Simulation summary

tetragonal SnSrP(110) slab in P4/nmm, 9.2-Å-thick slab / GGA-PBEsol / γ_surf 0.4 J/m2
Ni3S4 in I41/amd, neutral Ni vacancy (4-fold site), 28-atom cell / r²SCAN / mean density of states in a window of roughly ±0.4 eV centred on E_F 0.529 states/eV per atom
trigonal Al3As2Sb in P3m1 / GGA-PBEsol / cell length a 4.119 Å / c 20.38 Å
ZrYCl2, neutral Cl-site vacancy (next to 3 Y) in a sheet, supercell size: 36 atoms / r²SCAN (remark: doubtful) / vacuum work function 4.7 eV
hexagonal Bi3Th5 in P63/mcm, Sr substituting for Th (8-fold site), sublattice concentration 1/20 / GGA-PBEsol / mean density of states in a window of roughly ±0.4 eV centred on E_F 1.202 states/eV per atom
1T-VS2, Te substituting for S, sublattice concentration 1/18 / r²SCAN+D3(BJ) / cell length a 3.202 Å / c 5.874 Å / mean dopant-site bond length (CN = 3) 2.697 Å / relative change in volume per atom 3.005 %
trigonal W2SSe3 in P-3m1, neutral W-site vacancy (next to 6 Se), 36-atom supercell, referenced to the pure elements / r²SCAN (remark: doubtful: it includes the strain energy of another functional's geometry) / formation energy 5.2 eV
hexagonal CaLiP(10-10) slab in P-62m, 18.0-Å-thick slab / r²SCAN / IP 2.9 eV
IrNiCuAl3 in P4mm, (110) surface, 4.2 Å film / r²SCAN (remark: doubtful: it includes the strain energy of another functional's geometry) / γ_surf 1.8 J/m2
Si3Ge5 in P3m1, P substituting for Ge (site 3 of 5), 20% P / LDA (remark: doubtful) / total magnetic moment per cell 0.004 Bohr magnetons / largest single-site spin moment (m_max) 0.001 Bohr magnetons
trigonal WNbSe3Te in P3m1, I substituting for Se (site 2 of 3), sublattice concentration 1/12 / PBE+D3(BJ) / cell length a 3.405 Å / c 13.16 Å / mean dopant-site bond length (CN = 3) 2.810 Å / relative change in volume per atom 1.985 %
trigonal AlGaInP3(11-20) slab in P3m1, 4.0-Å-thick slab / HSE06@PBE / IP 6.1 eV
Ta2SSe3 in Pm / PBE+D3(BJ) / atomic volume 21 A^3/atom
monoclinic AgAu6 in C2/m / EAM (force field) (remark: without LO-TO splitting) / maximum zone-center phonon frequency (no LO-TO splitting) 142 1/cm
tetragonal NbP in I41md / GGA-PBEsol / atomic volume 16 A^3/atom
orthorhombic MoWTa in Fmm2 / PET-MAD-S 1.6 (machine-learned potential) / enthalpy of formation -0.1 eV/atom